We ran GGA-PBEsol on Al at the Si position in Ni₂SiO₄ (space group #227) (sublattice concentration 1/4) and found that its M_tot per cell is 15.01 μB and its largest local spin magnetic moment μ_spin is 1.510 μB.

When the neutral Zn vacancy in ZnO (space group #139) (32-atom supercell at -0.8% (001) epitaxial strain) is calculated with GGA-PBEsol (remark: doubtful: the moment doesn't fit the electron count, so bands are partly filled on this k-mesh), the M_tot per cell is 1.732 μB and the largest local spin magnetic moment μ_spin is 0.101 μB.

When the neutral Ge vacancy (site 1 of 3) in Ge₃Si₅ (space group #6) (periodic cell with 32 atoms) is calculated with HSE (remark: doubtful), the M_tot per cell is 0.500 μB and the largest local spin magnetic moment μ_spin is 0.200 μB.

We ran GGA-PBE on B substituting for Si in willemite-II Si3N4 (space group I-43d) (1 in 12) and found that its M_tot per cell is 0.999 μB and its largest local spin magnetic moment μ_spin is 0.074 μB.

We ran rev-vdW-DF2 on a neutral W-on-Se antisite in 2H-WSe2 (space group P63/mmc) (24-atom cell) (remark: doubtful) and found that its M_tot per cell is 0.101 μB and its largest local spin magnetic moment μ_spin is 0.069 μB.

We ran GGA-PBE on a neutral In vacancy in spinel CdIn2O4 (space group Fd-3m) (28-atom cell) and found that its M_tot per cell is 3 μB and its largest local spin magnetic moment μ_spin is 0.374 μB.

We ran GGA-PBE on Mn at the Zn position (site 1 of 2) in CdZnS₂ (space group #156) (sublattice concentration 1/8) and found that its M_tot per cell is 5 μB and its largest local spin magnetic moment μ_spin is 4.639 μB.

We ran GGA-PBEsol on N at the O position (site 2 of 3) in SnSe₂O₆ (space group #14) (N doping level: 8.33%) and found that its M_tot per cell is 1 μB and its largest local spin magnetic moment μ_spin is 0.552 μB.

When Al at the Ge position in β-Ge₃N₄ (sublattice concentration 1/12) is calculated with PBEsol+D3(BJ) (remark: doubtful), the M_tot per cell is 0.002 μB and the largest local spin magnetic moment μ_spin is 0.000 μB.

We ran r²SCAN on the neutral Pb vacancy in rocksalt PbSe (periodic cell with 32 atoms) (remark: doubtful) and found that its M_tot per cell is 0.314 μB and its largest local spin magnetic moment μ_spin is 0.015 μB.

When the neutral Sn vacancy (site 3 of 4) in Sn₄Si₃GeO₁₆ (space group #44) (periodic cell with 24 atoms) is calculated with LDA (remark: doubtful: the moment doesn't fit the electron count, so bands are partly filled on this k-mesh), the M_tot per cell is 3.796 μB and the largest local spin magnetic moment μ_spin is 0.457 μB.

When the neutral Zn vacancy in Mg₂CdZnO₄ (space group #25) (periodic cell with 32 atoms) is calculated with r2SCAN+D3(BJ)-ATM (remark: doubtful: the moment doesn't fit the electron count, so bands are partly filled on this k-mesh), the M_tot per cell is 1.847 μB and the largest local spin magnetic moment μ_spin is 0.202 μB.

We ran r2SCAN+rVV10 on Bi at the Sn position in dolomite-type SrB₂SnO₆ (sublattice concentration 1/4) and found that its M_tot per cell is 1 μB and its largest local spin magnetic moment μ_spin is 0.132 μB.

When As at the Te position in NaAlSTe (space group #25) (sublattice concentration 1/8) is calculated with GGA-PBEsol (remark: doubtful), the M_tot per cell is 0.332 μB and the largest local spin magnetic moment μ_spin is 0.086 μB.

When P at the S position (site 1 of 3) in W₂S₃Se (space group #156) (P doping level: 16.7%) is calculated with optB88-vdW (remark: doubtful), the M_tot per cell is 0.147 μB and the largest local spin magnetic moment μ_spin is 0.081 μB.

When a neutral Al vacancy in MnAl2O4 spinel (space group Fd-3m) (56-atom cell) is calculated with GGA-PBE (remark: doubtful), the M_tot per cell is 0.001 μB and the largest local spin magnetic moment μ_spin is 3.752 μB.

We ran PBEsol+D3(BJ) on the neutral P vacancy (next to 4 Al) in BAl₃P₂As₂ (space group #156) (periodic cell with 32 atoms) (remark: doubtful: the moment doesn't fit the electron count, so bands are partly filled on this k-mesh) and found that its M_tot per cell is 0.777 μB and its largest local spin magnetic moment μ_spin is 0.045 μB.

When Li at the Be position in wurtzite BeO (space group #186) (biaxial ε∥ = +2.4% on (0001), 12.5% Li) is calculated with GGA-PBE (remark: doubtful), the M_tot per cell is 1 μB and the largest local spin magnetic moment μ_spin is 0.207 μB.

We ran GGA-PBE on the neutral Cs vacancy (6-fold site) in cubic Cs₃AlF₆ (periodic cell with 40 atoms) and found that its M_tot per cell is 0.996 μB and its largest local spin magnetic moment μ_spin is 0.099 μB.

When O substituting for F in Na3PaF8 (space group I4/mmm) (12.5% O) is calculated with GGA-PBEsol, the M_tot per cell is 1 μB and the largest local spin magnetic moment μ_spin is 0.759 μB.

When Au at the Mg position in rutile MgF₂ (space group #136) (sublattice concentration 1/8) is calculated with GGA-PBEsol, the M_tot per cell is 1 μB and the largest local spin magnetic moment μ_spin is 0.641 μB.

We ran revPBE on Mg at the Al position (site 2 of 2) in Ga₂AlN₃ (space group #8) (Mg doping level: 16.7%) (remark: doubtful) and found that its M_tot per cell is 0.093 μB and its largest local spin magnetic moment μ_spin is 0.006 μB.

We ran r2SCAN+D3(BJ)-ATM on Al at the Sn position in Ba₂ZrSnO₆ (space group #225) (sublattice concentration 1/4) and found that its M_tot per cell is 1 μB and its largest local spin magnetic moment μ_spin is 0.114 μB.

We ran r²SCAN on Bi at the Se position (site 1 of 2) in WSeS (space group #2) (sublattice concentration 1/8) and found that its M_tot per cell is 0.997 μB and its largest local spin magnetic moment μ_spin is 0.218 μB.

When the neutral C vacancy in Na₂PtC₂ (space group #164) (periodic cell with 30 atoms) is calculated with GGA-PBE, the M_tot per cell is 2 μB and the largest local spin magnetic moment μ_spin is 0.544 μB.

When Bi at the Te position in In₄TeSeS₂ (space group #156) (ε_biaxial = -1.5%, strain plane (0001) in the ordered-cell basis, doping level 1/4) is calculated with PBE+D4 (remark: doubtful: the moment doesn't fit the electron count, so bands are partly filled on this k-mesh), the M_tot per cell is 0.648 μB and the largest local spin magnetic moment μ_spin is 0.345 μB.

We ran r²SCAN on a neutral Ge-on-Te antisite defect in alpha-GeTe (space group #160) (periodic cell with 32 atoms) (remark: doubtful) and found that its M_tot per cell is 0.443 μB and its largest local spin magnetic moment μ_spin is 0.071 μB.

We ran GGA-PBE on a neutral native F interstitial in K₂TiF₆ (space group #147) (periodic cell with 27 atoms) and found that its M_tot per cell is 1 μB and its largest local spin magnetic moment μ_spin is 0.291 μB.

We ran GGA-PBEsol on Zn substituting for Ga (site 2 of 3) in Ga5InN6 (space group R3) (20% Zn) (remark: doubtful) and found that its M_tot per cell is 0.115 μB and its largest local spin magnetic moment μ_spin is 0.023 μB.

We ran GGA-PBEsol on Ag substituting for Si in SiO2 (space group I41/amd) (1 in 10) and found that its M_tot per cell is 1 μB and its largest local spin magnetic moment μ_spin is 0.379 μB.

We ran LDA on Ca at the K position (11-fold site) in K₃As (space group #194) (Ca doping level: 5.56%) (remark: doubtful) and found that its M_tot per cell is 0.000 μB and its largest local spin magnetic moment μ_spin is 0.000 μB.

We ran r²SCAN on the neutral Al vacancy in zincblende AlAs (periodic cell with 32 atoms) (remark: doubtful: the moment doesn't fit the electron count, so bands are partly filled on this k-mesh) and found that its M_tot per cell is 1.889 μB and its largest local spin magnetic moment μ_spin is 0.151 μB.